First-principles data

| Compound | Space group | System | Method | Remark | Result |
|---|---|---|---|---|---|
| MgCd5ZnTe7 | #160 | - | GGA-PBEsol | without LO-TO splitting | highest zone-center phonon 268 cm⁻¹ |
| BaSrCa2Sb2O | #107 | -2.4% (001) biaxial strain | SevenNet-0 (machine-learned potential) | - | lowest optical phonon at the zone centre (negative if imaginary) 50.43 cm⁻¹ |